First-principles data

* triclinic Mn4Fe3In2 [P-1, #2], (01-1) facet: r²SCAN work function Φ 3.98 eV
* tetragonal tungsten hemiboride [I4/mcm, #140], (211) facet: RPBE work function Φ 4.64 eV
* Hf5TaGe4 [P4/m], (100) surface: r²SCAN work function Φ 3.72 eV
* hexagonal ZrOsSi [P-62m, #189], (20-21) facet: r²SCAN work function Φ 4.21 eV
* trigonal discandium carbide [P-3m1, #164], (01-12) facet: r²SCAN work function Φ 3.13 eV
* Fe3Ni12Ge [Im-3m], (111) surface: r²SCAN work function Φ 5.03 eV
* orthorhombic Y2Rh2In [Immm, #71], (112) facet: r²SCAN work function Φ 3.56 eV
* hexagonal ThFe3Al2 [P6/mmm, #191], (20-21) facet: r²SCAN work function Φ 3.83 eV
* PdAuIn2 [P-3m1], (02-21) surface: RPBE work function Φ 3.96 eV
* tetragonal MnNiAl2 [I4/mmm, #139], (112) facet: r²SCAN work function Φ 4.49 eV
* C15b GdMgNi4, (110) facet: r²SCAN work function Φ 3.90 eV
* orthorhombic uranium tetraaluminide [Imma, #74], (121) facet: r²SCAN work function Φ 3.91 eV
* MgPd2 [Pnma], (210) surface: r²SCAN work function Φ 4.41 eV
* tetragonal Nb5Te4 [I4/m, #87], (100) facet: r2SCAN+rVV10 work function Φ 4.03 eV
* tetragonal FeCuAl [P4/nmm, #129], (110) facet: r²SCAN work function Φ 4.78 eV
* SrPd2Zn3 [P6/mmm], (21-30) surface: r²SCAN work function Φ 3.18 eV
* hexagonal ThIr3Si2 [P6/mmm, #191], (20-21) facet: r2SCAN+rVV10 work function Φ 4.11 eV
* orthorhombic YFe [Cmcm, #63], (010) facet: r²SCAN work function Φ 3.10 eV
* rhombohedral Ti3O2 [R-3c, #167], (01-12) facet: r²SCAN work function Φ 2.91 eV
* tetragonal Ni2Be [I4/mmm, #139], (102) facet: r²SCAN work function Φ 4.83 eV
* orthorhombic Tl2PbSb [Pbcm, #57], (100) facet: r2SCAN+rVV10 work function Φ 3.78 eV
* tetragonal YRh2Ge2 [I4/mmm, #139], (103) facet: r²SCAN work function Φ 4.33 eV
* BaPt2Al5 [Immm], (011) surface: r²SCAN work function Φ 2.62 eV
* orthorhombic Sc2Pt [Pnma, #62], (010) facet: r²SCAN work function Φ 3.46 eV
* hexagonal Hf2GaN [P63/mmc, #194], (10-12) facet: r²SCAN work function Φ 3.58 eV
* monoclinic Y6GaTe3S2 [C2/m, #12], (10-1) facet: r2SCAN+rVV10 work function Φ 3.11 eV
* Ti6ON [P-31c], (11-22) surface: r²SCAN work function Φ 3.94 eV
* ThFe2Si2 [I4/mmm], (001) surface: r²SCAN work function Φ 2.74 eV
* orthorhombic Y3Cu4Si4 [Immm, #71], (121) facet: r²SCAN work function Φ 3.90 eV
* tetragonal La5AuTe4 [I4/m, #87], (001) facet: r2SCAN+rVV10 work function Φ 2.98 eV
* monoclinic Ba3Cu4Sb4 [C2/m, #12], (60-1) facet: r²SCAN work function Φ 3.91 eV
* C16 copper dialuminide, (101) facet: r²SCAN work function Φ 4.62 eV